DFT results

GGA-PBE gives GeSi5C5Sn (space group P3m1, #156) (remark: doubtful: it includes the strain energy of another functional's geometry) a formation energy of -0.06 eV per atom.
GGA-PBE gives ZrSi2Ge3 (space group P3m1, #156) a formation energy of 0.18 eV per atom.
GGA-PBE gives SnGe3Te4 (space group C2/m) (remark: doubtful: it includes the strain energy of another functional's geometry) a formation energy of -0.12 eV per atom.
revPBE gives Ba2TiHfO6 (space group Fm-3m, #225) a formation energy of -3.20 eV per atom.
r²SCAN gives LiAgF2 (space group I-42d, #122) (remark: doubtful: it includes the strain energy of another functional's geometry) a formation energy of -2.09 eV per atom.
r2SCAN+rVV10 gives VRuSi (space group P31m, #157) (remark: doubtful: it includes the strain energy of another functional's geometry) a formation energy of -0.50 eV per atom.
PBE+D3(BJ) gives inverse perovskite Ba3PbO (space group Pm-3m, #221) a formation energy of -1.43 eV per atom.
MACE-MPA-0+D3(BJ) (machine-learned potential) predicts that KTiHf2O6 (space group Amm2, #38) has a formation energy of -3.14 eV per atom.
GGA-PBE gives Re3MoO12 (space group P4/mmm, #123) a formation energy of -1.77 eV per atom.
MACE-MPA-0 (machine-learned potential) predicts that PtCoAl4 (space group I422, #97) has a formation energy of -0.57 eV per atom.
r²SCAN predicts that Pb2CdH6 (space group I4/mmm) has a formation energy of 0.42 eV per atom.
LDA gives GeSi5N8 (space group I-4) (remark: doubtful: it includes the strain energy of another functional's geometry) a formation energy of -1.15 eV per atom.
GGA-PBEsol gives Ge2Cd2SeTe3 (space group Pmmm, #47) a formation energy of -0.19 eV per atom.
GGA-PBEsol gives HfZr4S10 (space group R-3m, #166) a formation energy of -1.39 eV per atom.
PET-OMat-S (machine-learned potential) predicts that Pb3Sb (space group Pmmm) (remark: doubtful: it relaxed to a cell whose proportions differ from the given one's by over 8%) has a formation energy of 0.02 eV per atom.
GGA-PBE predicts that ReGe2 (space group I4/mmm, #139) has a formation energy of 0.26 eV per atom. Measurements on ReGe2 (phase not stated) find a formation enthalpy of -8.37 kJ/mol (vapor-tension measurements).
GGA-PBEsol predicts that RuPd2Ir3Si3 (space group Amm2, #38) has a formation energy of -0.48 eV per atom.
r²SCAN gives GaIn2BP4 (space group Pm) a formation energy of -0.16 eV per atom.
rev-vdW-DF2 predicts that ReTe2 (space group P-3m1, #164) has a formation energy of 0.32 eV per atom.
PBEsol+D3(BJ) gives InGaSSe (space group R3m) (remark: doubtful: it includes the strain energy of another functional's geometry) a formation energy of -0.55 eV per atom.
LDA gives Fe3Pt2 (space group P4/mmm, #123) (in the ferromagnetic phase) (remark: doubtful: it includes the strain energy of another functional's geometry) a formation energy of -0.09 eV per atom.
GGA-PBE predicts that HfCoNiSi2 (space group Cccm, #66) (remark: doubtful: it includes the strain energy of another functional's geometry) has a formation energy of -0.73 eV per atom.
GGA-PBEsol predicts that BaPbZr2O6 (space group Pmm2, #25) (remark: doubtful: it includes the strain energy of another functional's geometry) has a formation energy of -2.96 eV per atom.
rVV10 predicts that NaLi2CuZrSe4 (space group P-42m, #111) (remark: doubtful: it includes the strain energy of another functional's geometry) has a formation energy of -1.02 eV per atom.